Simulation summary

electron-induced dipolar dissociation of gaseous ZnHF into F⁻ and ZnH⁺ | B2GP-PLYP-D3(BJ)//ωB97X-D3(BJ) (remark: not checked against measurements) | thermochemical reaction threshold ΔE(0 K): 9.98 eV
gas-phase dissociative electron attachment e⁻ + HfCl2(NEt2) → HfCl2⁻ + NEt2 | ωB97M-V//ωB97X-D3(BJ) (remark: not checked against measurements) | thermochemical reaction threshold ΔE(0 K): 2.67 eV